Calculated properties

InGaZnO4 (amorphous), Zn atom (neighbours O at 1.85, 1.92, 2.11 and 2.16 Å; nearest metal Ga at 2.82 Å; 2.77 Å from the defect) at an O vacancy (charge +1; the missing O was bonded to 1 Ga and 3 Zn; nearest metals Ga at 1.6 Å, Zn at 2.0 Å, Zn at 2.7 Å, Zn at 2.8 Å and Ga at 3.6 Å) by r²SCAN (remark: not checked against measurements; a learned potential made the glass; the isotropic part lacks core polarization; this form is never the stable one in HSE06) → isotropic ⁶⁷Zn hyperfine coupling -5.2 MHz, principal ⁶⁷Zn hyperfine value (smallest in size) -4.2 MHz, principal ⁶⁷Zn hyperfine value (middle in size) -5.3 MHz, principal ⁶⁷Zn hyperfine value (largest in size) -6.0 MHz